Computed values

formula  system  theory  remark  result
C_Si at the NiSi2(111) (Si-terminated)/TaN(0001) (WC-type, Ta-terminated) coincidence interface  solute replacing the most compressed Si atom, one per 0.88 nm², 7:12 surface-cell coincidence, 10.9° rotation, strain on TaN -1% and -1%  r2SCAN  not checked against measurements; an idealized interface, with no sites tried inside the TaN  segregation energy from its most stable form, off the lattice sites beside an empty Si site, in bulk NiSi2 (negative if bound) -0.97 eV
C substituting for Si at the Σ11 (113)[1-10] symmetric tilt grain boundary in fluorite NiSi2  one solute atom per 0.72 nm²  r2SCAN  not checked against measurements; the solute relaxes over 1 Å off that site  segregation energy from its most stable form, off the lattice sites beside an empty Si site, in bulk NiSi2 (negative if bound) (most stable site) -1.91 eV